Computed values

[r2SCAN+rVV10] CsLiWO4 [F-43m]: net magnetic moment μ = 0.00 Bohr magnetons per atom